amorphous Ta<sub>2</sub>O<sub>5</sub> with 4.7 OH per 100 Å² of surface, reaction MoF6 → MoF5* + F* (with one of the surface's O pulled off it and onto the Mo in the product's settled form), A = 1.27 nm², P = 10 Pa; transition-state theory on rev-vdW-DF2//r2SCAN+rVV10 (remark: this method missed its lab check on sticking probabilities; includes a surface proton's move; one patch of a glass that a learned potential made; the slab has a lower form; with estimated vibrations); log10 of the first-order rate constant for reaction of the adsorbed species, in s⁻¹, at 250 °C 6.8
Si(100)-(2×1) with H-Si-Si-H surface dimers (one H per dimer atom), reaction SiH2I2 → SiH2I* + I* (opening one of the surface's Si-Si bonds), A = 1.18 nm², P = 10 Pa; transition-state theory on optB88-vdW//r2SCAN+rVV10 (remark: r2SCAN+rVV10 missed its lab check on sticking probabilities; with estimated vibrations); log10 of the first-order rate constant for reaction of the adsorbed species, in s⁻¹, at 250 °C -3.8
SiH(a) → H(a) + Si(a) dissociation step on the Ru(10-15) facet; optB88-vdW//rev-vdW-DF2 (remark: the same calculation in rev-vdW-DF2 missed its lab check); energy barrier for the surface reaction from the adsorbed initial state 0.02 eV
clean, distorted cubic TaN(100) surface, surface Ta atom (bonded to 5 N, and to N of the adsorbate; 0.4 Å below the adsorbate-free surface's top heavy atom; one of 2 alike) beside intact adsorbed HfCp(NMe2)3, adsorbate coverage of 0.65 per nm²; RPBE ΔSCF on r2SCAN+rVV10 geometries (remark: its lab check passed, but had no case like this; the thin slab distorts; the surface is metastable, as it has a lower form; the slab is probably too thin, so it may be 0.4 eV off; its calibration, in a metal, may not carry over; a bond of the surface opens); E<sub>B</sub>(Ta 4f7/2) (E<sub>F</sub> = 0, calibrated to one experimental line) 23.69 eV
abstraction reaction Al(CH<sub>3</sub>)<sub>3</sub> + OH → Al(CH<sub>2</sub>)(CH<sub>3</sub>)<sub>2</sub> + H<sub>2</sub>O in the gas phase; transition-state theory with Eckart tunneling on ωB97M-V//ωB97X-D3(BJ) (remark: in ωB97M-V at 300 °C it's limited by collisions, so only an upper bound; overstated, as the saddle lies below the reactants; the pair may be trapped as a complex); decadic logarithm of the reaction rate constant in cm³ per molecule per second at 100 °C in the high-pressure limit -9.2; decadic logarithm of the reaction rate constant in cm³ per molecule per second at 200 °C in the high-pressure limit -9.2; decadic logarithm of the reaction rate constant in cm³ per molecule per second at 300 °C in the high-pressure limit -9.1; decadic logarithm of the reaction rate constant in cm³ per molecule per second at 400 °C in the high-pressure limit -9.1
non-crystalline Si<sub>3</sub>N<sub>4</sub> with 4.3 surface NH<sub>2</sub> and 4.3 surface NH per square nanometer, (cyclopentadienyl)tris(dimethylamido)hafnium adsorbed on a full inhibitor layer of butyltrihydroxysilane (bound by Si(nBu)(OH)3 + NH2* → SiC4H11O3* + NH3; 3.4 per nm²), 1.16 nm² supercell; r2SCAN+rVV10 (remark: one patch of a glass that a learned potential made; the slab has a lower form); smallest adsorbate–inhibitor H–H separation 2.13 Å; vertical distance of the precursor's Hf above the undisturbed layer's highest heavy atom 1.5 Å; total Bader charge of the adsorbed molecule 0.03 e
gas-phase dissociative ionization e⁻ + Ta(NEtMe)2 → Ta(NEtMe) + NEtMe⁺ (rearranged) + 2 e⁻; r2SCAN-D4//ωB97X-D3(BJ) (remark: not checked against measurements); E<sub>th</sub> (thermochemical, 0 K) 9.22 eV
the gas-phase reaction BiI → Bi + I; a collision-limit estimate on ωB97M-V//PBE0-D3(BJ) (remark: not checked against measurements; spin-orbit coupling is treated only roughly); log10 of an upper bound on the high-pressure rate constant in s⁻¹ at 200 °C -6.4; log10 of an upper bound on the high-pressure rate constant in s⁻¹ at 300 °C -2.7; log10 of an upper bound on the high-pressure rate constant in s⁻¹ at 400 °C -0.2